Calculated properties

| Compound | Symmetry | Theory | Remark | Result |
|---|---|---|---|---|
| Ba2Cu2CoO2Se2 | I4/mmm | r2SCAN | doubtful: the run may have ended in a false, metastable or unconverged electronic or spin state | net magnetization 0.30 Bohr magnetons per atom |
| Mg3Pd6AgAu2 | C2/m | EAM (force field) | - | B0 123 GPa |